hcp Ru(0001) on both sides of 3.5 F atoms per nm², bottom layer named first, in-plane close-packed directions parallel | r²SCAN (remark: an idealized interface) | net areal charge of the F from Bader (QTAIM) partitioning -2.3 e/nm²
Ti-terminated C49 TiSi2(010) / 8 F atoms per nm² / Si2-terminated C49 TiSi2(010) junction, bottom layer named first, in-plane close-packed directions parallel | r²SCAN (remark: an idealized interface) | net areal charge of the F from Bader (QTAIM) partitioning -6.1 e/nm²
fcc Ir(001)/F (6.8 atoms/nm²)/fcc Ir(001) interface, bottom layer named first, in-plane close-packed directions parallel | r²SCAN (remark: an idealized interface; a lower structure may exist) | net areal charge of the F from Bader (QTAIM) partitioning -4.0 e/nm²
hcp Ru(0001) / 7.2 F atoms per nm² / CsCl-type RuAl(110) junction, bottom layer first, 15 lower to 8 upper surface cells, strain at most 2%, close-packed rows parallel | r²SCAN (remark: an idealized interface; a lower structure may exist) | net areal charge of the F from Bader (QTAIM) partitioning -6.9 e/nm²
F-decorated interface (7.4 F/nm²) between two (010)-oriented C2/m CuAl crystals, bottom layer named first, in-plane close-packed directions parallel | r²SCAN (remark: an idealized interface; a lower structure may exist) | net areal charge of the F from Bader (QTAIM) partitioning -7.4 e/nm²
(001)-oriented CoSi–F–CoSi sandwich with B20-structure leads and 7.8 interlayer atoms per nm², bottom layer named first, in-plane close-packed directions parallel | r²SCAN (remark: an idealized interface) | net areal charge of the F from Bader (QTAIM) partitioning -7.0 e/nm²
the fcc Cu(111) / 7.5 F atoms per nm² / fcc Cu(111) junction, listed from the bottom up, close-packed rows parallel, the two leads twinned | r²SCAN (remark: an idealized interface) | net areal charge of the F from Bader (QTAIM) partitioning -5.4 e/nm²